Simulation summary

DFT (r2SCAN) run on monoclinic ordered NaBa0.5Sr0.5BO3 (space group C2/m), C2/m ordered phase, 60% dissimilar pairs finished: E_form = -2.8 eV/atom